Computed values

[r2SCAN+rVV10] α-cristobalite SiO2(101) with 4.9 single silanols per nm², band of the antisymmetric deformation of CH3 bonded to Si (6 modes per cell) at the reacting site before the step O-SiMe3* + AlMe2(OiPr) → O-AlMe(OiPr)* + SiMe4 (earlier: SiMe3(NMe2) binds at O-H and loses NMe2 as HNMe2), 1.6 nm² cell (remark: not checked against measurements): infrared intensity (per cell, field normal to the surface) = 9.3 km/mol
[r2SCAN+rVV10] amorphous Si3N4 with 4.3 NH2 and 4.3 NH per nm², band of the antisymmetric Si-N stretch of N bonded to three Si (mixed with the skeletal bend at Si bonded to four N and Si; one mode per cell) at the reacting site after the step N-H* + SiMe3(NMe2) → N-SiMe3* + HNMe2, 1.2 nm² cell (remark: not checked against measurements; one small patch, and a learned potential made the glass; the product may have lower forms): infrared intensity (per cell, field normal to the surface) = 220 km/mol
[rev-vdW-DF2] OH-terminated amorphous InGaZnO4 (6.9 OH nm⁻²), band of the O-H stretch of OH bonded to Ga (one mode per cell) at the reacting site before the step O-H* + O-ZnEt* → (O)2Zn* + C2H6 (earlier: ZnEt2 binds at O-H and loses Et as C2H6), 1.2 nm² cell (remark: not checked against measurements; one small patch, and a learned potential made the glass): infrared intensity (per cell, field normal to the surface) = 2.9 km/mol
[DFT-PBEsol] OH-terminated Si(111) (one OH per surface Si atom), band of the umbrella of CH3 bonded to Si (3 modes per cell) at the reacting site after the step O-H* + SiMe3(NMe2) → O-SiMe3* + HNMe2, 1.2 nm² cell (remark: not checked against measurements; an idealized termination; the product may have lower forms): infrared intensity (per cell, field normal to the surface) = 25 km/mol